Calculated properties

PET-OMat-S+D3(BJ) (machine-learned potential) run on Cd4Hg2MgZnTe8 (P1) finished: bulk modulus B = 40 GPa
r²SCAN run on Y2PoTe (No. 123) finished: bulk modulus B = 61 GPa
PBEsol run on ZnAlPS (Cm) finished: bulk modulus B = 81 GPa
SevenNet-l3i5 (machine-learned potential) run on ordered Na0.25Li0.75O (No. 12) finished: bulk modulus B = 47 GPa
SevenNet-l3i5 (machine-learned potential) run on Ti3Fe5RuSi3 (Imm2) finished: bulk modulus B = 228 GPa
MACE-MPA-0 (machine-learned potential) run on Zn2SnSiN4 (Pmn21) finished: bulk modulus B = 157 GPa
PBEsol run on FeMgF4 (No. 15) finished: bulk modulus B = 89 GPa
PBEsol run on Mn4Cr3 (No. 139) finished: bulk modulus B = 294 GPa
SevenNet-0 (machine-learned potential) run on Ga2NiIr2Zr3Mg (No. 38) finished: bulk modulus B = 120 GPa
PBEsol run on Sn6MgBa2 (No. 164) finished: bulk modulus B = 42 GPa
PET-OMat-S (machine-learned potential) run on MnRu5Al4 (P4/mmm) finished: bulk modulus B = 191 GPa
PBEsol run on HgLiFrSe2 (No. 119) finished: bulk modulus B = 25 GPa